Simulation summary

compound	space group	case	theory	remark	result
SrHfxRu1−xO3 (x = 0.25)	I4/mcm	chemically disordered alloy	DFT-r2SCAN	The cell didn't keep the structure that is given, since the atoms of one kind of site moved 0.23 Å together, so its values are those of a distorted form	mean abs. μ_spin in Ru spheres 1.12 μ_B; mean abs. μ_spin in O spheres 0.12 μ_B
MgxCr1−xO (x = 0.75)	Fm-3m	chemically disordered alloy	DFT-r2SCAN	The cell didn't keep the structure that is given, since it was strained by 5%, so its values are those of a distorted form	mean abs. μ_spin in Cr spheres 3.05 μ_B
Cr3Ge0.25Ir0.75	Pm-3n	random alloy	DFT-r2SCAN	-	mean abs. μ_spin in Cr spheres 2.25 μ_B
CoPdMnAl	Fm-3m	chemically disordered alloy	DFT-r2SCAN	-	mean abs. μ_spin in Co spheres 1.41 μ_B; mean abs. μ_spin in Pd spheres 0.25 μ_B; mean abs. μ_spin in Mn spheres 3.58 μ_B; mean abs. μ_spin in Al spheres 0.07 μ_B
SrMo0.25Ge0.75O3	Pm-3m	random alloy	r²SCAN+U	-	mean abs. μ_spin in Mo spheres 1.02 μ_B
CaCoxMg1−xSi2O6 (x = 0.75)	C2/c	chemically disordered alloy	r²SCAN+U	-	mean abs. μ_spin in Co spheres 2.63 μ_B
Gd0.625Y0.375VO4	I41/amd	random alloy	DFT-r2SCAN	-	mean abs. μ_spin in Gd spheres 6.87 μ_B
Ti2Sc2Co4Ge7	I4/mmm	chemically disordered alloy	DFT-r2SCAN	-	mean abs. μ_spin in Co spheres 0.11 μ_B
TixV1−xO2 (x = 0.938)	Pbca	chemically disordered alloy	DFT-r2SCAN	-	mean abs. μ_spin in V spheres 0.72 μ_B
NixMg1−xTa2O6 (x = 0.083)	P42/mnm	chemically disordered alloy	r²SCAN+U	-	mean abs. μ_spin in Ni spheres 1.71 μ_B
Ni0.625Ge0.375O	Fm-3m	random alloy	r²SCAN+U	The cell didn't keep the structure that is given, since its atoms moved up to 1.1 Å from their sites and it was strained by 5%, so its values are those of a distorted form	mean abs. μ_spin in Ni spheres 1.64 μ_B
CuxPd1−xRhO2 (x = 0.267)	R-3m	chemically disordered alloy	DFT-r2SCAN	-	mean abs. μ_spin in Cu spheres 0.07 μ_B
Ni3Si0.25Fe0.75	Pm-3m	chemically disordered alloy	DFT-r2SCAN	-	mean abs. μ_spin in Ni spheres 0.70 μ_B; mean abs. μ_spin in Fe spheres 3.21 μ_B
Cu2Zn0.25Fe0.75GeSe4	I-42m	random alloy	DFT-r2SCAN	-	mean abs. μ_spin in Fe spheres 3.27 μ_B
Cu2Mg0.75Mn0.25SiSe4	Pmn21	chemically disordered alloy	DFT-r2SCAN	-	mean abs. μ_spin in Mn spheres 4.28 μ_B
GdTi0.125Al0.875O3	Pnma	random alloy	r²SCAN+U	-	mean abs. μ_spin in Gd spheres 6.86 μ_B; mean abs. μ_spin in Ti spheres 0.63 μ_B
CoxMn1−xSi (x = 0.5)	P213	chemically disordered alloy	DFT-r2SCAN	-	mean abs. μ_spin in Mn spheres 1.77 μ_B; mean abs. μ_spin in Co spheres 0.48 μ_B; mean abs. μ_spin in Si spheres 0.06 μ_B
VxGe1−xO2 (x = 0.25)	P42/mnm	chemically disordered alloy	r²SCAN+U	-	mean abs. μ_spin in V spheres 0.83 μ_B
Ca0.5La0.5VO3	Pnma	random alloy	r²SCAN+U	-	mean abs. μ_spin in V spheres 1.12 μ_B
NixMg1−xWO4 (x = 0.375)	P2/c	chemically disordered alloy	r²SCAN+U	-	mean abs. μ_spin in Ni spheres 1.71 μ_B
FexCo1−xSi (x = 0.75)	P213	chemically disordered alloy	DFT-r2SCAN	-	mean abs. μ_spin in Fe spheres 1.07 μ_B; mean abs. μ_spin in Co spheres 0.41 μ_B
GaxFe1−xP (x = 0.875)	F-43m	chemically disordered alloy	DFT-r2SCAN	HSE06's gap comes out narrower than the semilocal one, so one of them is wrong	mean abs. μ_spin in Fe spheres 3.38 μ_B
YCr0.5Mn0.5O3	Pnma	random alloy	r²SCAN+U	-	mean abs. μ_spin in Cr spheres 2.41 μ_B; mean abs. μ_spin in Mn spheres 3.35 μ_B
CrxMn1−xAu4 (x = 0.5)	I4/m	chemically disordered alloy	DFT-r2SCAN	-	mean abs. μ_spin in Cr spheres 3.76 μ_B; mean abs. μ_spin in Mn spheres 4.30 μ_B
FexMn1−xAl6 (x = 0.25)	Cmcm	chemically disordered alloy	DFT-r2SCAN	-	mean abs. μ_spin in Fe spheres 0.62 μ_B; mean abs. μ_spin in Mn spheres 1.36 μ_B
Co2Fe0.25Zr0.75Al	Fm-3m	random alloy	DFT-r2SCAN	-	mean abs. μ_spin in Co spheres 0.95 μ_B; mean abs. μ_spin in Zr spheres 0.20 μ_B; mean abs. μ_spin in Fe spheres 2.96 μ_B; mean abs. μ_spin in Al spheres 0.05 μ_B
ZrVxMn1−xP (x = 0.5)	Pnma	chemically disordered alloy	DFT-r2SCAN	-	mean abs. μ_spin in Zr spheres 0.07 μ_B; mean abs. μ_spin in Mn spheres 2.85 μ_B; mean abs. μ_spin in V spheres 0.32 μ_B
(NixMg1−x)2GeO4 (x = 0.375)	Fd-3m	chemically disordered alloy	r²SCAN+U	-	mean abs. μ_spin in Ni spheres 1.70 μ_B
Al0.933Mn0.067Sb	F-43m	random alloy	r²SCAN+rVV10	-	mean abs. μ_spin in Mn spheres 4.13 μ_B
(BaxCa1−x)2CuO3 (x = 0.65)	Immm	chemically disordered alloy	DFT-r2SCAN	-	mean abs. μ_spin in Cu spheres 0.43 μ_B
(VxCr1−x)2O3 (x = 0.75)	C2/c	chemically disordered alloy	r²SCAN+U	-	mean abs. μ_spin in V spheres 1.45 μ_B; mean abs. μ_spin in Cr spheres 2.39 μ_B
ZnV0.5Al1.5O4	I41/amd	random alloy	r²SCAN+U	-	mean abs. μ_spin in V spheres 1.53 μ_B